Simulation summary

[WC] Ba₂LaCu₂TaO₈ [P4/mmm, no. 123]: density of electronic states g(E) within roughly 0.4 eV on either side of the Fermi level = 0.171 states/eV per atom
[r2SCAN] ordered PtGe₀.₅Si₀.₅ [Pmc2₁, no. 26], As dopant on a Ge site, 1-in-8 replacement: density of electronic states g(E) within roughly 0.4 eV on either side of the Fermi level = 0.249 states/eV per atom
[r²SCAN+D3(BJ)] NbMo₃S₈ [Pmm2, no. 25], In dopant on a Mo site (site 1 of 3), 1-in-6 replacement: density of electronic states g(E) within roughly 0.4 eV on either side of the Fermi level = 0.442 states/eV per atom
[vdW-DF2] ordered MoSe₀.₅Te₁.₅ [P2₁/m, no. 11], neutral Te-site vacancy (site 3 of 3), 24-atom host supercell: density of electronic states g(E) within roughly 0.4 eV on either side of the Fermi level = 0.408 states/eV per atom
[PBE+D3] CuAlTe₂ [R3̄m, no. 166], neutral H at an interstitial site, 28-atom host supercell: density of electronic states g(E) within roughly 0.4 eV on either side of the Fermi level = 0.365 states/eV per atom
[optB88-vdW] NbSn₃S₆Se₂ [P3̄m1, no. 164], I dopant on a Se site, 1-in-6 replacement: density of electronic states g(E) within roughly 0.4 eV on either side of the Fermi level = 0.297 states/eV per atom
[PBEsol] NiB [Cmcm], neutral H interstitial, 24-atom cell: density of electronic states g(E) within roughly 0.4 eV on either side of the Fermi level = 0.307 states/eV per atom
[PBE] TaPbSe₂ [P6̄m2, no. 187], W dopant on a Ta site, 11.1% W substitution (remark: doubtful): density of electronic states g(E) within roughly 0.4 eV on either side of the Fermi level = 0.343 states/eV per atom